DFT results

Formula, Symmetry, Method, Formation energy [eV per atom]
Cr2CoP3, P63/mmc, r²SCAN, -0.40